Simulation summary

At the PET-MAD-S 1.6 (machine-learned potential) level, CsMgF3 [Pm-3m] (+0.8% biaxial strain in the (001) plane) shows a volume of 14.9 Å³/atom. According to r2SCAN meta-GGA, an atomically thin sheet of MgAu$_2$SiS$_4$ has an electron affinity of 3.31 eV. At the DFT (PBEsol) level, rocksalt rubidium bromide [Fm$\bar{3}$m] ((110)-plane biaxial strain: -1.5%) shows a static dielectric constant of 5.1. As measured, unstrained RbBr (Fm-3m) has a static permittivity of 4.86 (298 K). According to Stillinger-Weber (force field), CdHgZn$_2$Se$_4$ [P3m1] has a bulk modulus of 60 GPa.